First-principles data

Crystal; System; Method; Remark; Total electron impact ionisation cross-section at 10 eV [Å²]; Total electron impact ionisation cross-section at 12 eV [Å²]; Total electron impact ionisation cross-section at 15 eV [Å²]; Total electron impact ionisation cross-section at 20 eV [Å²]; Total electron impact ionisation cross-section at 30 eV [Å²]; Total electron impact ionisation cross-section at 50 eV [Å²]
gaseous NiF; name: nickel monofluoride; binary-encounter-Bethe (BEB) theory on Hartree-Fock orbitals with an ωB97M-V threshold; "not checked against measurements; Hartree-Fock's electronic state may differ from DFT's"; 0.0697; 0.288; 0.591; 1.30; 2.47; 3.55
gaseous BBrI2; name: bromodiiodoborane; binary-encounter-Bethe (BEB) theory on Hartree-Fock orbitals with an ωB97M-V threshold; not checked against measurements; 0.104; 1.25; 3.96; 8.07; 12.7; 15.4